Calculated properties

Q: What does r2SCAN+rVV10 give for a substrate-free film with 10 layers of cations cut parallel to (010) from a theta-phase Al2O3 crystal (C2/m) (6 adsorbed H2O per face per 64 Å² surface unit cell, indices based on a 11.8 × 2.9 × 5.6 Å unit cell) (remark: not checked against measurements; sensitive to the arrangement of H; the k-mesh can miss a band edge)?
A: The electron affinity E_vac − EC (bulk EC, avg. of both faces) is 0.22 eV.

Q: What does one-shot HSE06 on r2SCAN+rVV10 orbitals and geometries give for a free-standing (111) film of 5 cation layers cut from polar orthorhombic (Pca21) HfO2 (polar axis c, with 4 × (O replaced by NH) on each face per 45 Å² cell) (remark: not checked against measurements; sensitive to the arrangement of H; the k-mesh can miss a band edge)?
A: The E_vac − E_CBM(bulk) at the negative polar face is 0.73 eV.

Task: estimate the HSE06 on r2SCAN+rVV10 geometries result for a free-standing (011) film of 4 cation layers cut from polar orthorhombic (Pca21) ZrO2 (polar axis c, with 3 H2O taken up on each face and 1 × (H⁺ taken off on the positive face and H⁺ added on the negative face) per 38 Å² cell) (remark: not checked against measurements; some molecules are loosely bound and turn easily; sensitive to the arrangement of H; the k-mesh can miss a band edge).
Answer: EA of the positively polarized surface 1.16 eV

Task: estimate the r2SCAN+rVV10 result for a Pbcn TiO2 (110) slab model (α-PbO2 prototype, 4 cation layers, no substrate) (2 adsorbed H2O per face per 35 Å² surface unit cell, indices based on a 4.5 × 5.5 × 4.9 Å unit cell) (remark: not checked against measurements; sensitive to the arrangement of H; the k-mesh can miss a band edge).
Answer: electron affinity E_vac − EC (bulk EC, avg. of both faces) 4.78 eV

Task: estimate the r2SCAN+rVV10 result for a free-standing (100) film of 6 cation layers cut from non-polar orthorhombic (Pbcn) Hf0.5Zr0.5O2 (indexed on a 4.9 × 5.7 × 5.2 Å cell, Hf and Zr in alternate planes, with 1 × (O replaced by NH) on each face per 30 Å² cell) (remark: not checked against measurements; it may have no barrier to the lower form; sensitive to the arrangement of H; only metastable; the k-mesh can miss a band edge).
Answer: electron affinity E_vac − EC (bulk EC, avg. of both faces) 1.61 eV